{"formula": "Bi2CuF11", "sg": "P-1, triclinic", "xc": "DFT (r2SCAN)", "density of states at the Fermi energy including spin-orbit interaction [per eV per atom]": 0.14}
{"formula": "Ce2NbReN6", "sg": "P2_1/c, monoclinic", "xc": "DFT (r2SCAN)", "density of states at the Fermi energy including spin-orbit interaction [per eV per atom]": 0.56}